When interstitial Li in α-Bi2O2(SeO3) [Aem2] (in the growth that favours it most) is calculated with r2SCAN+rVV10 with HSE06 band edges (remark: further charges may be stable), the E_form (EF at midgap) is 1.07 eV.
When interstitial Fe in C [Fd-3m] (in the growth that favours it most) is calculated with r2SCAN with HSE06 band edges, the E_form (EF at midgap) is 15.32 eV.
We ran r2SCAN with HSE06 band edges on a substitutional Li impurity at the Zn site in ZnInAlO₄ [No. 63] (under the most favorable growth conditions for the defect) (remark: further charges may be stable) and found that its E_form (EF at midgap) is 0.75 eV.
We ran r2SCAN with HSE06 band edges on Cr on Mg's site in MgGe2O5 [P-1] (in the growth that favours it most) (remark: further charges may be stable) and found that its E_form (EF at midgap) is -0.33 eV.